First-principles data

transition-state theory with Eckart tunneling on ωB97M-V//ωB97X-D3(BJ) run on vapor-phase conversion of ReF6 and AlH(CH3)2 into ReHF5 and Al(CH3)2F by exchange of ligands (remark: not checked against measurements; overstated, as the saddle lies below the reactants; strong spin-orbit coupling is left out) finished: log10 of the reaction efficiency k/k_coll at 100 °C in the high-pressure limit = -5.0, log10 of the reaction efficiency k/k_coll at 200 °C in the high-pressure limit = -5.2, log10 of the reaction efficiency k/k_coll at 300 °C in the high-pressure limit = -5.2, log10 of the reaction efficiency k/k_coll at 400 °C in the high-pressure limit = -5.3
r2SCAN molecular dynamics run on α-quartz SiO2(0001) slab carrying 9.7 geminal silanols per nm², onto which 2.8 HCl per nm² were placed, one impact of a neutral 25 eV Ar atom, along the normal, aimed 0.1 Å from the highest Si atom, closest distance of the line 1.83 Å to H 1.2 Å above the top and 1.46 Å to H 0.7 Å above the top, with the slab at 0 K, depths taken from the host's highest atom, positive beneath, negative above (remark: the total energy wasn't well conserved; one trajectory, not a mean) finished: ΔE_pot(t = 38.7 fs) = 8.00 eV, ΔE_pot(t = 48.8 fs) = 9.04 eV, ΔE_pot(t = 72.2 fs) = 11.71 eV, ΔE_pot(t = 123.5 fs) = 14.41 eV, ΔE_pot(t = 199.5 fs) = 12.37 eV, ΔE_pot(t = 250.7 fs) = 11.66 eV
rev-vdW-DF2 run on dissociation of adsorbed HCOOH into adsorbed COOH and H on Rh(211) at an EtCp precoverage of 1.7 nm⁻², in-plane cell area 1.78 nm² (remark: not checked against measurements) finished: energy of reaction with all species adsorbed separately = -0.66 eV
r2SCAN meta-GGA run on O vacancy near the HfO2/SiO2/Si0.75Ge0.25(001) interface (Si0.75Ge0.25 strained to Si), a-SiO2 region, 2.5 Å from interface 1 (top face of Si0.75Ge0.25(001) facing SiO2), 2-fold coordinated to Si (remark: one site in one model; the same calculation in HSE06 missed its lab check) finished: Hubbard U of the defect level, U_eff, with q = +1 as the middle charge state = -2.01 eV